Calculated properties

| Formula | Symmetry | System | Functional | Remark | Result |
|---|---|---|---|---|---|
| Nb5W4Al | P4/mmm | (101) surface, 6.4 Å film | PET-MAD-S 1.6 (machine-learned potential) | - | surface energy γ 3.03 J m-2 |
| cubic Zr₇In | Fm-3m, no. 225 | neutral Zr antisite on the In site, 32 atoms/cell | HSE | - | mean density of states in a window of roughly ±0.4 eV centred on E_F 1.098 states/eV per atom |
| orthorhombic WPt₅(0 1 0) | Cmmm, no. 65 | d_slab = 17.6 Å | GGA-PBEsol | - | mean density of states in a window of roughly ±0.2 eV centred on E_F 1.061 states/eV per atom |
| HfTa3 | P4/mmm | - | HSE | - | mean density of states in a window of roughly ±0.4 eV centred on E_F 1.212 states/eV per atom; modulus of rigidity (Hill average) 45.07 GPa; E_VRH 124.4 GPa; enthalpy of mixing ΔH_mix with respect to pure Im-3m tantalum and Im-3m hafnium 92.04 meV per atom; ν_H 0.380; v_L (polycrystal) 3.838 km s⁻¹ |
| orthorhombic YbPdZn(0 0 1) | Pnma, no. 62 | d_slab = 3.9 Å | r²SCAN | doubtful: the average over energy may be far from the value at the Fermi level itself, and can even change the other way | mean density of states in a window of roughly ±0.2 eV centred on E_F 7.698 states/eV per atom |
| orthorhombic Ag₂ZnF₅(0 0 1) | Cmcm, no. 63 | d_slab = 15.9 Å | r²SCAN+D3(BJ) | - | surface energy γ 0.36 J m-2 |
| SnPt3S8 | P2/m | sheet, 1 layer | r²SCAN+D3(BJ) | - | ΔE_f -0.47 eV atom⁻¹ |
| monoclinic MnIn₂S₂Se₂ | C2, no. 5 | - | r²SCAN | - | largest on-site spin moment 4.363 μ_B |
| monoclinic Sc₂AlInN₄ | Pm, no. 6 | - | PET-OMAD-S (machine-learned potential) | - | bulk modulus B_0 147 GPa |
| trigonal ordered ZnSe₀.₅Te₀.₅ | P3m1, no. 156 | neutral native Te interstitial, 36-atom cell, chemical potentials of the pure elements | r²SCAN+D4+SOC | doubtful: it includes the strain energy of another functional's geometry | defect formation enthalpy ΔH_f 2.11 eV |
| trigonal Hf₃NbC₂Si₂ | P3m1, no. 156 | neutral Nb antisite on the Hf site (site 1 of 3), 32-atom cell, chemical potentials of the pure elements | rSCAN | doubtful: it includes the strain energy of another functional's geometry | defect formation enthalpy ΔH_f 0.45 eV |
| NaMoF6 | Fm-3m | (001) surface, 8.3 Å film | r²SCAN | - | average nearest-neighbor distance ⟨d_NN⟩ 1.928 Å; film thickness t from the outermost nuclear positions 8.095 Å; shortest interatomic distance 1.826 Å |